Computed values

tetragonal YScCu2 [P4/mmm, tetragonal] by GGA-PBEsol -> bulk modulus 87 GPa
hexagonal Ru2IrCo [P-6m2, hexagonal] by GGA-PBEsol -> bulk modulus 328 GPa
tetragonal AgCuAl2Te4 [I-42m, tetragonal] by GGA-PBEsol -> bulk modulus 54 GPa
monoclinic Pd2Au8Ag [C2/m, monoclinic] by EAM (force field) -> bulk modulus 165 GPa
orthorhombic HfZr2AlN [Cmcm, orthorhombic] by GGA-PBEsol -> bulk modulus 149 GPa
RhAg7 [Fm-3m] by PET-OMAD-S (machine-learned potential) -> bulk modulus 129 GPa
monoclinic W3Se5S [Cm, monoclinic] by r2SCAN+D3(BJ) -> bulk modulus 54 GPa
tetragonal Zr4MoGe3 [I4/mcm, tetragonal] by PET-OMat-S (machine-learned potential) -> bulk modulus 134 GPa